compound & case & theory & remark & initial-state Ga 1s binding energy relative to the average for gallium in the defect-free film [eV] & initial-state chemical shift of the Ga 1s XPS binding energy from the same atom's defect-free value [eV] \\
\hline
amorphous Ga-Zn-O with Ga:Zn = 2:1 & Ga atom (bonded to 4 O; 3.44 Å from the defect) at an O vacancy holding two H (charge +2; as one H on metal and a hydroxyl; the missing O was bonded to 2 Ga and 2 Zn; nearest metals Ga at 1.7 Å, Ga at 2.3 Å, Zn at 2.4 Å, Zn at 2.5 Å and Ga at 3.5 Å) & r2SCAN & not checked against measurements; a learned potential made the glass; without the cell's charged background, about 0.2 eV higher per unit of positive charge; with the core hole its sign may differ & 0.35 & -0.07 \\
amorphous In-Ga-O with In:Ga = 1:5 & Ga atom (bonded to 5 O; 3.51 Å from the defect) at an O vacancy with one H 4.1 Å away (charge +1; as H on metal; the missing O was bonded to 3 Ga; the metals nearest to the vacant site are Ga at 2.2 Å, Ga at 2.6 Å, Ga at 2.9 Å, Ga at 3.1 Å and Ga at 3.1 Å) & r2SCAN & not checked against measurements; a learned potential made the glass; without the cell's charged background, about 0.2 eV higher per unit of positive charge; with the core hole its sign may differ & -0.22 & -0.35 \\
amorphous Ga-Zn oxide (Ga:Zn = 5:1) & Ga atom (bonded to 5 O; 2.43 Å from the defect) at interstitial H (charge +1; as a hydroxyl; nearest metals Ga at 2.4 Å, Ga at 2.4 Å, Ga at 2.4 Å, Ga at 2.5 Å and Ga at 2.9 Å) & r2SCAN & not checked against measurements; a learned potential made the glass; without the cell's charged background, about 0.2 eV higher per unit of positive charge; with the core hole its sign may differ & 0.25 & 0.25 \\